{"formula": "La3O3Sb", "sg": "C2/m", "xc": "r2SCAN", "hydrostatic pressure coefficient of the energy gap [meV/GPa]": 5.3, "calculated dE_g/d ln V [eV]": -0.45, "calculated slope of the minimum direct gap vs. ln(V/V0) [eV]": -0.85, "inverse volume compressibility [GPa]": 84.8}